Relaxed structures from a DFT study of AlH(CH3) adsorbed on Al/Rh-terminated RhAl(110) precovered with 15.8 Al per nm²

They can include metastable forms and reference structures, such as a clean host or a free molecule. Learned potentials proposed many of the starting structures, and made any amorphous part.

A slab (Al49CH4Rh32), relaxed in rev-vdW-DF2 with the first 32 atoms held:
86
Lattice="10.3569 0 0 -3.4523 9.7646 0 0 0 27.5" pbc="T T F"
Rh 0.863 1.221 6
Al 3.452 1.221 6
Rh 6.042 1.221 6
Al 8.631 1.221 6
Al 0 3.662 6
Rh 2.589 3.662 6
Al 5.178 3.662 6
Rh 7.768 3.662 6
Rh -0.863 6.103 6
Al 1.726 6.103 6
Rh 4.315 6.103 6
Al 6.905 6.103 6
Al -1.726 8.544 6
Rh 0.863 8.544 6
Al 3.452 8.544 6
Rh 6.042 8.544 6
Al 0 0 8.114
Rh 2.589 0 8.114
Al 5.178 0 8.114
Rh 7.768 0 8.114
Rh -0.863 2.441 8.114
Al 1.726 2.441 8.114
Rh 4.315 2.441 8.114
Al 6.905 2.441 8.114
Al -1.726 4.882 8.114
Rh 0.863 4.882 8.114
Al 3.452 4.882 8.114
Rh 6.042 4.882 8.114
Rh -2.589 7.324 8.114
Al 0 7.324 8.114
Rh 2.589 7.324 8.114
Al 5.179 7.324 8.114
Rh 0.856 1.22 10.214
Al 3.441 1.208 10.213
Rh 6.06 1.208 10.213
Rh 2.572 3.674 10.189
Al 5.186 3.676 10.213
Rh 7.78 3.658 10.229
Rh -0.862 6.102 10.239
Rh 4.314 6.11 10.214
Al 6.909 6.106 10.249
Al -1.727 8.539 10.249
Rh 0.871 8.534 10.229
Rh 6.037 8.547 10.226
Al 8.629 1.229 10.254
Al -0.005 3.668 10.254
Al 1.719 6.106 10.255
Al 3.444 8.544 10.254
Al -0.004 0.029 12.279
Al 5.147 0.047 12.317
Rh 4.305 2.449 12.268
Al 1.714 2.457 12.276
Al 6.85 2.456 12.316
Al 3.434 4.89 12.276
Al 8.602 4.896 12.328
Al -0.022 7.346 12.328
Al 5.15 7.318 12.278
Rh 0.887 4.866 12.438
Rh 6.054 4.875 12.408
Rh -2.586 7.322 12.45
Rh -0.853 9.755 12.409
Rh -0.848 2.435 12.466
Rh 2.601 7.312 12.466
Rh 4.331 9.753 12.465
Al 3.186 1.529 14.401
Al 4.801 3.81 14.401
Al 8.137 1.646 14.544
Al 6.347 6.4 14.547
Al 2.889 8.869 14.546
Al -2.194 8.971 14.549
Al -0.49 4.049 14.587
Al 1.199 6.437 14.586
Al 5.536 8.901 14.653
Al 2.122 3.993 14.796
Al 0.48 1.688 14.872
Al 3.748 6.308 14.873
Al -1.441 6.512 14.856
Al 7.275 4.104 15.173
Al 0.282 8.861 15.17
Al 5.557 1.559 15.598
Al 7.535 0.177 16.71
H 6.085 1.192 17.208
H 5.719 8.808 18.334
C 4.819 9.428 18.458
H 8.544 0.555 19.043
H 4.08 8.853 19.038

A slab (Al49CH4Rh32), relaxed in rev-vdW-DF2 with the first 32 atoms held:
86
Lattice="10.3569 0 0 -3.4523 9.7646 0 0 0 27.5" pbc="T T F"
Rh 0.863 1.221 6
Al 3.452 1.221 6
Rh 6.042 1.221 6
Al 8.631 1.221 6
Al 0 3.662 6
Rh 2.589 3.662 6
Al 5.178 3.662 6
Rh 7.768 3.662 6
Rh -0.863 6.103 6
Al 1.726 6.103 6
Rh 4.315 6.103 6
Al 6.905 6.103 6
Al -1.726 8.544 6
Rh 0.863 8.544 6
Al 3.452 8.544 6
Rh 6.042 8.544 6
Al 0 0 8.114
Rh 2.589 0 8.114
Al 5.178 0 8.114
Rh 7.768 0 8.114
Rh -0.863 2.441 8.114
Al 1.726 2.441 8.114
Rh 4.315 2.441 8.114
Al 6.905 2.441 8.114
Al -1.726 4.882 8.114
Rh 0.863 4.882 8.114
Al 3.452 4.882 8.114
Rh 6.042 4.882 8.114
Rh -2.589 7.324 8.114
Al 0 7.324 8.114
Rh 2.589 7.324 8.114
Al 5.179 7.324 8.114
Rh 0.86 1.222 10.189
Al 3.465 1.224 10.244
Rh 6.044 1.215 10.239
Al 8.616 1.207 10.236
Al 0.009 3.675 10.207
Rh 2.599 3.656 10.231
Rh 7.746 3.671 10.199
Rh -0.857 6.102 10.194
Rh 4.312 6.103 10.243
Al 6.89 6.101 10.241
Al -1.727 8.543 10.209
Rh 0.891 8.53 10.21
Rh 6.023 8.556 10.222
Al 5.172 3.662 10.283
Al 1.74 6.105 10.262
Al 3.458 8.537 10.287
Al 0.035 0.047 12.345
Al 1.72 2.377 12.312
Rh -0.869 2.474 12.278
Al 6.872 2.485 12.296
Al 3.474 4.848 12.329
Al -1.731 4.9 12.289
Rh -2.587 7.338 12.316
Al 0.002 7.309 12.302
Al 5.173 7.354 12.33
Rh -0.856 9.732 12.298
Al 1.756 9.724 12.31
Rh 0.844 4.877 12.382
Rh 7.805 0.034 12.511
Rh 4.297 2.396 12.487
Rh 6.054 4.912 12.46
Rh 2.585 7.293 12.504
Al 8.416 1.717 14.422
Al 0.177 3.436 14.396
Al -1.682 8.47 14.418
Al 3.699 0.519 14.567
Al 2.012 5.418 14.648
Al 6.739 6.645 14.573
Al 2.962 2.975 14.781
Al 7.489 4.196 14.751
Al -0.777 5.95 14.801
Al 1.177 7.826 14.828
Al 5.605 2.353 14.895
Al 4.837 4.838 14.884
Al 3.898 7.271 14.89
Al 5.849 9.097 14.885
Al 3.051 9.69 14.92
Al 1.127 1.053 15.4
Al -0.799 2.482 16.654
H 0.539 1.384 17.038
H 8.061 3.914 18.182
C 8.823 3.139 18.353
H 8.357 2.318 18.918
H -0.736 3.572 18.975

A slab (Al49CH4Rh32), relaxed in rev-vdW-DF2 with the first 32 atoms held:
86
Lattice="10.3569 0 0 -3.4523 9.7646 0 0 0 27.5" pbc="T T F"
Rh 0.863 1.221 6
Al 3.452 1.221 6
Rh 6.042 1.221 6
Al 8.631 1.221 6
Al 0 3.662 6
Rh 2.589 3.662 6
Al 5.178 3.662 6
Rh 7.768 3.662 6
Rh -0.863 6.103 6
Al 1.726 6.103 6
Rh 4.315 6.103 6
Al 6.905 6.103 6
Al -1.726 8.544 6
Rh 0.863 8.544 6
Al 3.452 8.544 6
Rh 6.042 8.544 6
Al 0 0 8.114
Rh 2.589 0 8.114
Al 5.178 0 8.114
Rh 7.768 0 8.114
Rh -0.863 2.441 8.114
Al 1.726 2.441 8.114
Rh 4.315 2.441 8.114
Al 6.905 2.441 8.114
Al -1.726 4.882 8.114
Rh 0.863 4.882 8.114
Al 3.452 4.882 8.114
Rh 6.042 4.882 8.114
Rh -2.589 7.324 8.114
Al 0 7.324 8.114
Rh 2.589 7.324 8.114
Al 5.179 7.324 8.114
Rh 0.841 1.23 10.199
Al 3.462 1.234 10.207
Rh 6.052 1.215 10.231
Al -0.014 3.659 10.241
Rh 2.595 3.661 10.194
Rh 7.764 3.662 10.243
Rh -0.881 6.115 10.222
Al 1.725 6.101 10.209
Rh 4.343 6.089 10.21
Al -1.74 8.53 10.236
Rh 0.86 8.545 10.189
Al 3.465 8.548 10.244
Rh 6.044 8.539 10.239
Al 8.624 1.221 10.283
Al 5.192 3.663 10.262
Al 6.91 6.096 10.287
Rh 2.583 0.033 12.278
Al 10.324 0.044 12.297
Al 6.926 2.407 12.329
Al 1.721 2.459 12.289
Al -1.732 4.913 12.33
Rh 0.865 4.897 12.316
Al 3.454 4.867 12.302
Rh 2.596 7.291 12.298
Al 5.208 7.283 12.31
Al 0.035 7.37 12.345
Al 1.72 9.7 12.312
Rh 4.296 2.436 12.382
Rh -0.85 2.47 12.46
Rh 6.038 4.852 12.503
Rh -2.552 7.358 12.511
Rh 4.297 9.719 12.487
Al 3.63 0.995 14.396
Al 1.77 6.028 14.418
Al -1.941 9.04 14.422
Al 5.464 2.976 14.648
Al -0.165 4.203 14.573
Al 3.699 7.842 14.567
Al 6.415 0.534 14.781
Al 0.584 1.755 14.751
Al 2.675 3.509 14.801
Al 4.63 5.385 14.827
Al 8.29 2.397 14.884
Al 7.351 4.83 14.889
Al -1.056 6.656 14.886
Al 6.503 7.249 14.92
Al 5.605 9.676 14.894
Al 1.127 8.376 15.4
Al 2.653 0.04 16.654
H 0.54 8.707 17.038
H 1.128 1.442 18.183
C 1.92 0.698 18.354
H -1.959 9.634 18.939
H 2.712 1.168 18.956

A slab (Al49CH4Rh32), relaxed in rev-vdW-DF2 with the first 32 atoms held:
86
Lattice="10.3569 0 0 -3.4523 9.7646 0 0 0 27.5" pbc="T T F"
Rh 0.863 1.221 6
Al 3.452 1.221 6
Rh 6.042 1.221 6
Al 8.631 1.221 6
Al 0 3.662 6
Rh 2.589 3.662 6
Al 5.178 3.662 6
Rh 7.768 3.662 6
Rh -0.863 6.103 6
Al 1.726 6.103 6
Rh 4.315 6.103 6
Al 6.905 6.103 6
Al -1.726 8.544 6
Rh 0.863 8.544 6
Al 3.452 8.544 6
Rh 6.042 8.544 6
Al 0 0 8.114
Rh 2.589 0 8.114
Al 5.178 0 8.114
Rh 7.768 0 8.114
Rh -0.863 2.441 8.114
Al 1.726 2.441 8.114
Rh 4.315 2.441 8.114
Al 6.905 2.441 8.114
Al -1.726 4.882 8.114
Rh 0.863 4.882 8.114
Al 3.452 4.882 8.114
Rh 6.042 4.882 8.114
Rh -2.589 7.324 8.114
Al 0 7.324 8.114
Rh 2.589 7.324 8.114
Al 5.179 7.324 8.114
Rh 0.891 1.207 10.21
Rh 6.023 1.233 10.222
Al 8.63 1.219 10.209
Al 5.164 3.648 10.236
Al 0.012 3.666 10.244
Rh 2.592 3.656 10.239
Rh 7.765 3.663 10.189
Rh -0.853 6.097 10.231
Rh 4.293 6.113 10.199
Al 6.914 6.117 10.207
Rh 0.86 8.544 10.243
Al 3.438 8.542 10.241
Rh 6.047 8.543 10.194
Al 3.458 1.214 10.287
Al 1.72 6.103 10.283
Al -1.713 8.546 10.262
Al 5.173 0.031 12.33
Rh 7.77 0.015 12.316
Al 1.756 2.401 12.31
Rh 9.501 2.409 12.298
Al 6.939 2.488 12.346
Al 8.624 4.818 12.312
Al 3.42 4.927 12.296
Rh 6.035 4.916 12.278
Al 0.021 7.29 12.329
Al 5.173 7.342 12.289
Al 6.906 9.75 12.302
Rh 7.748 7.319 12.382
Rh 4.353 2.476 12.512
Rh 0.845 4.837 12.488
Rh 2.602 7.353 12.46
Rh -0.867 9.735 12.503
Al 8.675 1.148 14.418
Al 4.963 4.16 14.422
Al 7.081 5.878 14.397
Al 0.248 2.962 14.566
Al -1.44 7.861 14.648
Al 3.287 9.088 14.573
Al 1.178 0.504 14.826
Al -0.49 5.419 14.781
Al 4.036 6.64 14.751
Al 6.128 8.393 14.801
Al 5.849 1.777 14.887
Al 3.05 2.369 14.922
Al 2.153 4.796 14.895
Al 1.385 7.282 14.884
Al 0.446 9.715 14.889
Al 8.034 3.496 15.4
Al 6.105 4.92 16.655
H 7.446 3.826 17.039
H 4.564 6.307 18.181
C 5.368 5.576 18.354
H 4.956 4.745 18.946
H 6.155 6.063 18.951

A slab (Al49CH4Rh32), relaxed in rev-vdW-DF2 with the first 32 atoms held:
86
Lattice="10.3569 0 0 -3.4523 9.7646 0 0 0 27.5" pbc="T T F"
Rh 0.863 1.221 6
Al 3.452 1.221 6
Rh 6.042 1.221 6
Al 8.631 1.221 6
Al 0 3.662 6
Rh 2.589 3.662 6
Al 5.178 3.662 6
Rh 7.768 3.662 6
Rh -0.863 6.103 6
Al 1.726 6.103 6
Rh 4.315 6.103 6
Al 6.905 6.103 6
Al -1.726 8.544 6
Rh 0.863 8.544 6
Al 3.452 8.544 6
Rh 6.042 8.544 6
Al 0 0 8.114
Rh 2.589 0 8.114
Al 5.178 0 8.114
Rh 7.768 0 8.114
Rh -0.863 2.441 8.114
Al 1.726 2.441 8.114
Rh 4.315 2.441 8.114
Al 6.905 2.441 8.114
Al -1.726 4.882 8.114
Rh 0.863 4.882 8.114
Al 3.452 4.882 8.114
Rh 6.042 4.882 8.114
Rh -2.589 7.324 8.114
Al 0 7.324 8.114
Rh 2.589 7.324 8.114
Al 5.179 7.324 8.114
Rh 0.835 1.235 10.21
Al 3.454 1.222 10.209
Rh 6.06 1.209 10.222
Rh 2.584 3.663 10.194
Al 5.193 3.664 10.241
Rh 7.771 3.662 10.243
Rh -0.873 6.109 10.231
Al 1.717 6.089 10.207
Rh 4.337 6.093 10.199
Al -1.739 8.54 10.244
Rh 0.866 8.543 10.189
Rh 6.039 8.549 10.239
Al 3.467 8.558 10.236
Al 8.626 1.228 10.287
Al -0.013 3.66 10.262
Al 6.911 6.103 10.283
Rh 2.583 0.032 12.298
Al 10.328 0.041 12.31
Rh 4.314 2.426 12.316
Al 6.911 2.41 12.33
Al 1.725 2.456 12.302
Al 3.457 4.864 12.289
Al 8.61 4.916 12.329
Rh 2.596 7.29 12.278
Al 5.211 7.279 12.296
Al 0.006 7.388 12.312
Al 1.691 9.717 12.345
Rh 0.883 4.887 12.382
Rh -0.859 2.471 12.503
Rh 6.029 4.853 12.46
Rh -2.571 7.369 12.487
Rh 4.278 9.73 12.512
Al 3.408 1.294 14.418
Al 1.549 6.328 14.396
Al 3.667 8.047 14.423
Al 5.344 3.119 14.573
Al -0.285 4.346 14.648
Al -1.973 9.244 14.566
Al 0.549 1.937 14.826
Al 2.503 3.814 14.803
Al 4.594 5.568 14.751
Al -1.236 6.788 14.781
Al 9.033 0.073 14.92
Al 6.234 0.667 14.885
Al 8.185 2.492 14.89
Al 7.245 4.925 14.884
Al 6.478 7.41 14.894
Al 0.599 8.71 15.399
Al 2.525 7.281 16.654
H 1.188 8.379 17.038
H 4.054 5.883 18.184
C 3.256 6.621 18.355
H 3.675 7.449 18.946
H 2.465 6.142 18.952

A slab (Al48Rh32), relaxed in rev-vdW-DF2 with the first 32 atoms held:
80
Lattice="10.3569 0 0 -3.4523 9.7646 0 0 0 27.5" pbc="T T F"
Rh 0.863 1.221 6
Al 3.452 1.221 6
Rh 6.042 1.221 6
Al 8.631 1.221 6
Al 0 3.662 6
Rh 2.589 3.662 6
Al 5.178 3.662 6
Rh 7.768 3.662 6
Rh -0.863 6.103 6
Al 1.726 6.103 6
Rh 4.315 6.103 6
Al 6.905 6.103 6
Al -1.726 8.544 6
Rh 0.863 8.544 6
Al 3.452 8.544 6
Rh 6.042 8.544 6
Al 0 0 8.114
Rh 2.589 0 8.114
Al 5.178 0 8.114
Rh 7.768 0 8.114
Rh -0.863 2.441 8.114
Al 1.726 2.441 8.114
Rh 4.315 2.441 8.114
Al 6.905 2.441 8.114
Al -1.726 4.882 8.114
Rh 0.863 4.882 8.114
Al 3.452 4.882 8.114
Rh 6.042 4.882 8.114
Rh -2.589 7.324 8.114
Al 0 7.324 8.114
Rh 2.589 7.324 8.114
Al 5.179 7.324 8.114
Rh 0.864 1.22 10.215
Al 3.448 1.223 10.247
Rh 6.043 1.22 10.215
Al 8.627 1.224 10.247
Al -0.004 3.665 10.247
Rh 2.59 3.661 10.214
Al 5.175 3.665 10.247
Rh 7.769 3.661 10.215
Rh -0.862 6.102 10.215
Al 1.722 6.106 10.247
Rh 4.317 6.103 10.215
Al 6.901 6.106 10.247
Al -1.73 8.547 10.247
Rh 0.864 8.543 10.215
Al 3.448 8.547 10.247
Rh 6.042 8.544 10.216
Al 5.145 0.024 12.298
Al 10.324 0.023 12.298
Al 1.694 2.464 12.296
Al 6.871 2.465 12.298
Al 3.42 4.905 12.296
Al 8.599 4.906 12.298
Al -0.033 7.346 12.298
Al 5.145 7.347 12.298
Rh -0.857 2.437 12.415
Rh 4.322 2.437 12.414
Rh 0.87 4.877 12.415
Rh 6.049 4.879 12.414
Rh -2.584 7.32 12.416
Rh 2.596 7.319 12.415
Rh -0.857 9.759 12.414
Rh 4.32 9.761 12.416
Al 2.916 1.602 14.532
Al 8.091 1.601 14.535
Al -0.537 4.043 14.534
Al 4.64 4.041 14.532
Al 1.187 6.482 14.534
Al 6.365 6.484 14.536
Al -2.265 8.926 14.536
Al 2.913 8.926 14.535
Al 0.287 1.628 14.908
Al 5.465 1.629 14.918
Al 2.014 4.068 14.913
Al 7.193 4.07 14.907
Al -1.44 6.511 14.909
Al 3.739 6.51 14.908
Al 0.287 8.95 14.907
Al 5.465 8.952 14.914
